Computed values

| compound | space group | system | method | remark | result |
|---|---|---|---|---|---|
| amorphous InGaZnO4 cooled from the melt at 270 K/ps | - | O atom (neighbours Ga at 1.80 Å (which has 4 O), Zn at 1.93 Å (5 O), In at 2.10 Å (6 O)), quenched structure 2, no defects | r2SCAN ΔSCF | not checked against measurements; a learned potential made the glass | E_B(O 1s) − ⟨E_B(O 1s, defect-free film)⟩ -0.46 eV |
| polar orthorhombic (Pca21) ZrO2 with Nb on 3.12% of the cation sites and N on 1.56% of the anion sites | - | stress-free, one quasi-random Zr31NbO63N cell, lowest unconstrained path found for polarization reversal in 32 formula units | LDA | not checked against measurements; its saddle is one of uniform reversal | activation barrier for ferroelectric switching 35.4 meV per formula unit |
| F-atom loss on electron ionization of gaseous GeF3(OH) (products: GeF2(OH)⁺ + F + 2 e⁻) | - | - | ωB97M-V//ωB97X-D3(BJ) | not checked against measurements | thermodynamic threshold energy at 0 K 14.51 eV |
| YCuP2 | P4/nmm, No. 129 | r2SCAN-relaxed structure | r2SCAN | - | areal ballistic conductance for transport normal to the (001) plane 0.0890 ×10¹⁵ S/m²; areal ballistic conductance for transport normal to the (100) plane 0.522 ×10¹⁵ S/m²; areal ballistic conductance for transport normal to the (110) plane 0.450 ×10¹⁵ S/m²; areal ballistic conductance for transport normal to the (101) plane 0.488 ×10¹⁵ S/m²; areal ballistic conductance for transport normal to the (111) plane 0.435 ×10¹⁵ S/m² |